Simulation summary

Crystal	Space group	System	Method	Remark	Calculated E_gap [eV]	experiment
Co3Ru3TaW	#99	+1.5% biaxial strain parallel to (001), zero out-of-plane strain	PBEsol+SOC	-	0.00	-
GaIn2Sb3	#6	-	PW91	-	0.00	-
CoIrNiSi6	#156	-	DFT-r2SCAN	-	0.00	-
CrSnTe3	R-3	-	DFT (LDA)	-	0.00	-
AgInTe2	#113	at the lattice parameters of YAgTe2	DFT (LDA)	-	0.00	unstrained AgInTe2 (chalcopyrite, I-42d): band gap = 0.96 eV
Ga4O8Sn	#12	-	DFT-PBEsol	-	2.11	-
Bi2Te2Se	-	sheet, -0.8% biaxial strain in its plane	PBE0@PBE	doubtful: the k-points may have missed a band edge, or a crossing of bands	1.96	-
As2Mg3	#224	biaxial ε∥ = +1.6%, (001) plane	PBE0	-	1.94	unstrained As2Mg3 (cubic, Ia-3): band gap = 2.6 eV